* MgBeMn₂Te₄ (Cm), uniaxial [010] strain of +4.5%, laterally clamped: PBEsol m_h* (harmonic average over directions) 1.055 mₑ, maximum local spin moment 4.189 μ_B, E(ε) − E(0) 10.30 meV per atom, tension-positive uniaxial stress 2.545 GPa
* tantalum(V) oxide (C2/m), [001] axis strained uniaxially by +1.6%: PBEsol m_h* (harmonic average over directions) 1.260 mₑ, E(ε) − E(0) -0.018 meV per atom, tension-positive uniaxial stress 0.145 GPa